First-principles data

W (space group Pm-3n), Co substituting for W (14-fold site), 1 in 32 by hybrid DFT (HSE06) → electronic DOS in a window of about ±0.4 eV centered on the Fermi energy 0.296 states/eV per atom, near-EF spin polarization 4.42 %, total magnetization of the cell 2.702 μ_B, largest single-site spin moment (m_max) 2.283 μ_B